Calculated properties

Task: estimate the WC result for tetragonal PbZn4SSe4 (space group I-4m2) (remark: without LO-TO splitting).
Answer: highest optical phonon frequency at Γ 300 1/cm

Task: estimate the r2SCAN result for rhombohedral SnGe5C2 (space group R3m) (-1.5% biaxial strain in the (0001) plane) (remark: without LO-TO splitting).
Answer: highest optical phonon frequency at Γ 864 1/cm